First-principles data

According to HSE06 with spin–orbit coupling, InAs/In0.25Al0.75As0.5625Sb0.4375 on InAs0.5P0.5(001) has a valence-band edge of InAs above that of In0.25Al0.75As0.5625Sb0.4375 of 0.0373 eV and a theoretical Eg(InAs) of 0.315 eV.